First-principles data

We ran HSE on rhombohedral Sr2LiO2I (R-3m, rhombohedral) and found that its calculated Eg (direct) is 3.375 eV.
When hexagonal Nb4InAlC2 (P-6m2, hexagonal) is calculated with SOGGA, the cell volume per atom is 14.8 A^3/atom.
When tetragonal Ti4AuIn3 (P4/mmm, tetragonal) is calculated with r²SCAN, the mean density of states in a window of roughly ±0.2 eV centred on EF is 0.802 states/eV per atom.
When tetragonal NbAu (P4/mmm, tetragonal) is calculated with GGA-PBEsol, the cell volume per atom is 16.9 A^3/atom.
We ran SOGGA11 on TiNbC (P3m1) (P3m1 order with 50% unlike pairs) and found that its cell volume per atom is 13.8 A^3/atom.
We ran HSE06+D3(BJ) on C18H8N4Se2 (C2/m) (at 1 GPa) and found that its mean density of states in a window of roughly ±0.4 eV centred on EF is 0.065 states/eV per atom.
We ran HSE on trigonal LaYCu2Ni2 (P-3m1, trigonal) (remark: doubtful: it includes the strain energy of another functional's geometry) and found that its heat of formation is -0.28 eV atom⁻¹.
When MnH2 (I4/mmm) is calculated with PBEsol+SOC (remark: not the ground state), the calculated bandgap energy is 0.00 eV.
When monoclinic LaHO2 (P2_1/m, monoclinic) is calculated with GGA-PBEsol, the calculated bandgap energy is 3.84 eV.
We ran r²SCAN on trigonal TlNiAlF6 (P312, trigonal) and found that its second-order elastic constant C44 is 14.32 GPa, its maximum site-projected spin moment is 1.757 Bohr magnetons, its Poisson's ratio from the Hill-averaged bulk and shear moduli is 0.335, its polycrystalline P-wave velocity is 3.872 km s⁻¹, its transverse acoustic velocity vT in polycrystalline form is 1.930 km s⁻¹ and its Debye temperature from elastic wave velocities is 260.0 K.
When tetragonal CsNa2SbSe4 (I-42m, tetragonal) (uniaxial strain ε = +1.6% along [100]) is calculated with GGA-PBEsol, the conduction-band effective mass is 0.72 m0.
We ran GGA-PBEsol on monoclinic Ag2Te2Se (C2/m, monoclinic) (-3% biaxial strain parallel to (001)) and found that its cell volume per atom is 24.5 A^3/atom.